a-InGaZnO4 obtained at a quenching rate of 3 K ps⁻¹, Zn atom (bonded to 4 O; 3.31 Å from the defect) at an O vacancy (charge +2; the missing O was bonded to 2 In and 1 Ga; nearest metals In at 2.5 Å, In at 2.6 Å, Ga at 2.6 Å, Ga at 3.2 Å and Zn at 3.2 Å) by LAK on r2SCAN geometries (remark: such values missed their lab check; a learned potential made the glass) -> quadrupole coupling C_Q of ⁶⁷Zn -22.6 MHz